{"formula": "zinc-blende SiGe", "case": "Mn interstitial (Mn_i), chemically ordered alloy, most stable configuration at every charge state", "xc": "r2SCAN", "remark": "the spin is unsure; not checked against measurements", "transition level above valence band (+1/0) [eV]": 0.50, "pressure coefficient of the transition level's height above the valence band (+1/0) [meV/GPa]": -23, "pressure coefficient of the transition level's depth below the conduction band (+1/0) [meV/GPa]": 5}
{"formula": "anatase (titanium(IV) oxide)", "case": "B dopant on a Ti site (B_Ti), growth conditions chosen to minimise the dopant's formation energy, chemical potentials of -4.7 eV (B) and -7.8 eV (Ti) referenced to the elements", "xc": "r2SCAN with HSE06 band edges", "remark": "not checked against measurements", "formation energy with Fermi level at valence band top (charge +3) [eV]": -0.87, "formation energy with Fermi level at valence band top (charge +2) [eV]": 0.11, "formation energy with Fermi level at valence band top (charge -1) [eV]": 4.07, "formation energy with Fermi level in mid gap [eV]": 2.26}
{"formula": "substitutional N at the O site in a-InGaZnO with In:Ga:Zn = 2:2:1", "case": "in place of an O atom that had three In nearest neighbors at 2.04, 2.06 and 2.07 Å", "xc": "DD-PBE0", "remark": "a learned potential made the glass; not checked against measurements, and a related check on crystals missed; a single hole may be bound too weakly; one site in one model", "transition level below conduction band (+1/0) [eV]": 1.45, "transition level below conduction band (0/-1) [eV]": 1.50, "transition level above valence band (+1/0) [eV]": 1.91, "transition level above valence band (0/-1) [eV]": 1.86}
{"formula": "Co-segregated Ru(0001)/TaN(0001) coincidence interface, with TaN in the WC prototype and N-terminated", "case": "solute replacing the most open Ru atom, one per 1.01 nm², 16:13 surface-cell coincidence, 13.9° rotation, strain on TaN 2.2% and 2.2%", "xc": "r2SCAN", "remark": "not checked against measurements; an idealized interface, with no sites tried inside the TaN", "segregation energy from a substitutional site in bulk Ru (negative if bound) [eV]": -0.06}
{"formula": "surface reaction cyclo[CH2CH2CH2CH2CH2](ads) → cyclo[CH2CH2CH2CH2CH](ads) + H(ads) on HfN(100) with mixed Hf/N termination", "xc": "harmonic transition-state theory on optB88-vdW//rev-vdW-DF2", "remark": "the same calculation in rev-vdW-DF2 missed its lab check on barriers; the program warned about an electronic state", "log10 of the forward rate constant in s⁻¹ (200 °C)": -0.1, "log10 of the forward rate constant in s⁻¹ (300 °C)": 2.0, "log10 of the forward rate constant in s⁻¹ (400 °C)": 3.5, "log10 of the backward rate constant in s⁻¹ (300 °C, per site at unit coverages)": -1.6, "log10 of the reaction probability per collision from the gas (300 °C)": -8.8}
{"formula": "a-In-Ga-O (cation ratio In:Ga = 1:2)", "case": "O atom (bonded to 2 In and 2 Ga at 2.00 to 2.20 Å), non-defective cell, melt-quench realization 1", "xc": "r2SCAN with semicore states", "remark": "such values missed their lab check; a learned potential made the glass", "quadrupole coupling C_Q of ¹⁷O [MHz]": -1.77}
{"formula": "In-Ga-Zn oxide (amorphous, 10:1:1 metal atomic ratio)", "case": "In atom (neighbours O at 2.08, 2.13, 2.13 and 2.13 Å; H at 1.83 Å; nearest metal In at 3.07 Å; 1.83 Å from the defect) at an O vacancy holding one H (charge +1; as H on metal; the missing O was bonded to 3 In; nearest metals In at 2.0 Å, In at 2.3 Å, In at 2.4 Å, In at 3.1 Å and In at 3.6 Å)", "xc": "HSE06 on r2SCAN geometries", "remark": "such values missed their lab check, which had only other elements; a learned potential made the glass", "quadrupole coupling C_Q of ¹¹⁵In [MHz]": 336, "field-gradient asymmetry η": 0.45}
{"formula": "am-InGaZnO4", "case": "O atom (neighbours Ga at 1.85 Å (which has 4 O), Zn at 2.01 Å (4 O), Ga at 2.09 Å (5 O), Zn at 2.21 Å (5 O); 3.75 Å from the defect) at an O vacancy (charge 0; the missing O was bonded to 2 In and 1 Zn; nearest metals In at 1.8 Å, In at 1.8 Å, Zn at 2.9 Å, Zn at 3.4 Å and Ga at 3.6 Å)", "xc": "LAK ΔSCF on r2SCAN geometries", "remark": "not checked against measurements; a learned potential made the glass", "core-level O 1s binding-energy shift (relative to its element's mean in the defect-free film) [eV]": 0.09}